Calculated properties

alpha-CaF2, v_F-v_F pair, in its lowest form at each charge by r2SCAN (remark: not checked against measurements) → lowest principal elastic dipole moment at charge 0 (positive sign: defect expands the lattice) 0.3 eV, intermediate principal elastic dipole component, charge 0 (sign convention: positive = expansive) 1.3 eV, maximum eigenvalue of the elastic dipole tensor P_ij for q = 0 (positive = expansive) 2.7 eV
CoGe2Y in Cmcm, no. 63 by HSE06 (remark: not checked against measurements; this method has a lower state, which isn't used) → ballistic-limit conductance per cross-sectional area, current crossing the (001) plane 0.704 ×10¹⁵ S/m², ballistic-limit conductance per cross-sectional area, current crossing the (100) plane 0.593 ×10¹⁵ S/m², ballistic-limit conductance per cross-sectional area, current crossing the (010) plane 0.293 ×10¹⁵ S/m², ballistic-limit conductance per cross-sectional area, current crossing the (110) plane 0.582 ×10¹⁵ S/m², ballistic-limit conductance per cross-sectional area, current crossing the (101) plane 0.647 ×10¹⁵ S/m², ballistic-limit conductance per cross-sectional area, current crossing the (011) plane 0.687 ×10¹⁵ S/m²
the aqueous cleavage of the Si-Si bond of SiH2(OH)-SiH3 (a cluster model of silicon) by F⁻ with NH4⁺, 3 further explicit waters, etchant at 1 mol/L, its parts already together, an alternative to the lowest path found, associative path by ωB97M-V/C-PCM//B3LYP-D4 (remark: this method missed its lab check) → largest free energy barrier at 25 °C measured from the reactants or any preceding minimum 57.1 kJ/mol
cleavage of the Al–N bond by aqueous OH⁻ in the AlCl2(H2O)-NHAl(OH)2(H2O) cluster model of AlN, 3 further explicit waters, etchant at 1 mol/L, hydrolysis by ωB97M-V/C-PCM//B3LYP-D4 (remark: this method missed its lab check; the metal has fewer neighbors than in many solids, so may react far more easily than its film; the metal may hold too few waters; ωB97M-V's barriers on metals are below measured ones; forms with a further bridge, which can be much lower, were left out) → largest free energy barrier at 25 °C measured from the reactants or any preceding minimum 29.6 kJ/mol, decadic logarithm of the Eyring–Polanyi rate per bond in s⁻¹ at 25 °C with etchant at 1 mol dm⁻³ 7.6
gaseous VS, name: vanadium monosulfide by G0W0@ωB97X-D3(BJ)//ωB97X-D3(BJ) (remark: not checked against measurements) → negative of the energy of occupied level 1 relative to vacuum, counted from the highest, degenerate levels grouped 7.8 eV, negative of the energy of occupied level 2 relative to vacuum, counted from the highest, degenerate levels grouped 8.3 eV, negative of the energy of occupied level 3 relative to vacuum, counted from the highest, degenerate levels grouped 8.8 eV, negative of the energy of occupied level 4 relative to vacuum, counted from the highest, degenerate levels grouped 8.9 eV, negative of the energy of occupied level 5 relative to vacuum, counted from the highest, degenerate levels grouped 9.5 eV, negative of the energy of occupied level 6 relative to vacuum, counted from the highest, degenerate levels grouped 9.9 eV
polar Pca2_1 Hf0.5Zr0.5O2(111) slab between the (0001) faces of two ruthenium electrodes shorted together, 6 cation planes thick, ordered alloy, hcp Ru strained to fit the film, abrupt single-domain model, polarization counted from cubic fluorite, with V in place of all the outermost cations and 1/2 O added for each outermost cation at its top interface, polarized toward the top interface by PBEsol on r²SCAN+rVV10 geometries (remark: the same calculation in HSE06 missed its lab check; sensitive to spin; the film became distorted at an interface) → electron barrier Φ_e at the interface with negative bound polarization charge 1.63 eV, electron barrier height for polarization directed toward the interface 2.33 eV, E_F − E_V at the interface that the polarisation points away from 2.38 eV, p-type Schottky barrier with polarisation pointing towards the interface 1.68 eV
the aqueous reaction C6H16Si4 (SMILES C1[SiH]2C[SiH]3C[SiH]1C[SiH](C2)C3) + HF → C6H17FSi4 (SMILES C[SiH]1C[SiH]2C[SiH](F)C[SiH](C1)C2), undissociated molecules at 1 mol/L in pure water, no explicit solvent by DLPNO-CCSD(T)/CBS//B3LYP-D4 plus ωB97M-V/SMD solvation (remark: checked against only a few measurements; the continuum hydrates HF too weakly) → Gibbs free energy change for the reaction at 25 °C -93.7 kJ/mol
amorphous In-Ga oxide (In:Ga = 2:1), O atom (bonded to 2 In and 1 Ga at 1.81 to 2.20 Å), defect-free, quenched sample 5 by HSE06 on r²SCAN geometries (remark: such values missed their lab check; a learned potential made the glass) → electric quadrupole coupling constant C_Q of the O-17 nucleus 5.78 MHz
unfunctionalized RuO2(110), ordered monolayer of the amine C8H19N (R-NH2 → RNH2*, R = octyl) by r²SCAN+rVV10 on rev-vdW-DF2 geometries (remark: this kind of calculation missed its lab check; r2SCAN+rVV10's magnetism here may be an artefact; at one density or more, without spin, though the layer may be magnetic) → grafting density giving the lowest per-molecule energy (of 2.55, 3.4 and 5.1) 2.55 molecules/nm²
monoclinic HfO2 in P21/c, Al on Hf's site next to interstitial Cu, in its lowest form at each charge by DD-r²SCAN (remark: not checked against measurements) → relaxation volume ΔV_rel of the 0 charge state 1.1 Å³, slope of the defect formation energy versus biaxial strain in the (001) plane (tensile positive) for charge state 0 92 meV/%, dE_f/dε (uniaxial stress ∥ [100], tensile ε > 0, q = 0) 14 meV/%
4H-SiC(000-1), with one H on each top C atom, after replacing 6.1 H per nm² by F, removal of one surface atom as SiF(g), 0.98 nm² cell by r²SCAN+rVV10 (remark: not checked against measurements; a rebuilt layer, which a real surface needn't reach; an upper bound; on the hexagonally stacked one of this polytype's two terraces) → ΔE_removal at the most favorable site found, with any ligands drawn from the surface 8.91 eV
GaSb in F-43m, no. 216, B_Ga at the Ga core of the 30° Shockley partial dislocation, Burgers vector 1/6⟨112⟩, line along ⟨110⟩, glide plane (111), core structure: glide set, with its core atoms paired along the line, one defect per 17.3 Å of line by r2SCAN → shortest bond length of B at the dislocation core in the 0 charge state 2.31 angstrom, Löwdin Q(B), core site, charge state 0 -0.64 e, distance from the dislocation core center to the most stable site, q = 0 4.2 angstrom, ΔV/V (Voronoi) of its most favorable site in the clean core (q = 0) -4.9 %